r²SCAN predicts that Ag3 Cu1 La1 Si2 (Pm) has a volume of 18.3 Å^3/atom.
SevenNet-l3i5 (machine-learned potential) predicts that a neutral zinc vacancy (next to 4 Se) in ordered ZnSe0.75Te0.25 (Amm2) (vs. pure elements, 32 atoms/cell) has an E_form of 2.31 eV.
HSE predicts that As1 Ca2 H1 (P4/nmm) has a calculated minimum direct band gap of 2.205 eV.
HSE gives sulfur on the oxygen site (site 1 of 2) in h-BaTiO3 (1 of 18 replaced) a substitution energy E_sub of 3.47 eV.
vdW-DF3-opt1 gives a Co1 Ru2 Sc3(1 1 0) slab (P4/mmm) (8.9 Å slab) a workfunction of 4.22 eV.
GGA-PBEsol gives an Ag1 In1 Sn3(0 0 1) slab (C2/m) (17.4 Å slab) a workfunction of 4.14 eV.
HSE gives Mg4Bi3 (I-43d) a near-Fermi-level density of states (DOS, window half-width ≈ 0.4 eV) of 0.460 states/eV per atom.
EAM (force field) predicts that Co10 Ni5 Pt1 (Immm) has a bulk modulus B0 of 182 GPa.
LDA gives germanium on the niobium site in Nb1 O4 Sc1 (Pnc2) (1 of 8 replaced) a total spin moment ms of the cell of 1 μ_B and a largest local magnetic moment (spin contribution) of 0.226 μ_B.
LDA predicts that selenium on the bromine site in Br1 Cs2 I5 Ta1 (I4mm) (1 of 4 replaced) (remark: doubtful: it includes the strain energy of another functional's geometry) has a substitution energy E_sub of 0.66 eV.
GGA-PBEsol predicts that a film with its surfaces parallel to the (001) planes of Au1 Ca4 Pt1 (film thickness ~11 Å, plane indexed on the ordered lattice, Eu replacing the outermost Ca atoms) has a workfunction of 2.83 eV.
GGA-PBEsol gives an Al4 Co1 Cu3(1 1 0) slab (P4/mmm) (4.1 Å slab) a net magnetic moment μ of 0.07 Bohr magnetons per atom.
GGA-PBEsol gives an O3 Ru1 V1(0 1 0) slab (P-1) (4.2 Å slab) a net magnetic moment μ of 0.00 Bohr magnetons per atom.
GGA-PBEsol gives a neutral gold vacancy in Au1 Mg3 N1 (Pm-3m) (simulation box of 40 atoms) a near-Fermi-level density of states (DOS, window half-width ≈ 0.4 eV) of 0.314 states/eV per atom.
HSE12s predicts that Ca6 Ga1 Zn1 (I4/mmm) has a near-Fermi-level density of states (DOS, window half-width ≈ 0.4 eV) of 0.642 states/eV per atom.
r²SCAN gives Ag2 K1 (P63/mmc) an a of 5.810 angstrom, a c lattice constant of 9.888 angstrom, a ρ of 5.856 g/cm^3, an average nearest-neighbour interatomic distance of 3.070 angstrom and a minimum atomic pair distance r_min of 2.875 angstrom.
r²SCAN predicts that La5 Se4 Tl1 (I4/m) has a calculated band gap of 0.00 eV.
r²SCAN predicts that a Br1 Cl2 Rb1 Sr1(1 0 0) slab (P4/mbm) (11.4 Å slab) has an ionization potential (IP) of 6.90 eV.
SevenNet-0 (machine-learned potential) predicts that P substituting for S in BaAl2S2Se2 (Cccm) (1 in 8) has a substitution energy E_sub of 2.05 eV.
GGA-PBEsol gives the (010) surface of YScN2 (C2/m) (14.9 Å film) a specific surface energy of 2.40 J m-2.
r2SCAN+D3(BJ)+SOC predicts that Mo1 V1 (P4/nmm) has a near-Fermi-level density of states (DOS, window half-width ≈ 0.2 eV) of 0.754 states/eV per atom and an average vF of 5.585 10⁵ m/s.
GGA-PBEsol predicts that Mn1 Ta2 W1 (Pmma) (remark: without LO-TO splitting) has a maximum zone-center phonon frequency (no LO-TO splitting) of 268 cm-1.
HSE predicts that gold on the magnesium site in geikielite (MgTiO3) (1 of 8 replaced) (remark: doubtful: it includes the strain energy of another functional's geometry) has a substitution energy E_sub of 8.00 eV.
LDA predicts that a F5 K1 Zr1(1 0 0) slab (Immm) (10.4 Å slab) has an ionization potential (IP) of 8.15 eV.